Task: estimate the DD-PBE0 result for diffusion of the B interstitial or interstitialcy along the Σ5 (210)[001] symmetric tilt grain boundary in diamond-cubic Si (charge state 0) (remark: not checked against measurements; its electronic state is unsure).
Answer: E(segregated defect) − E(same defect in bulk Si) -1.03 eV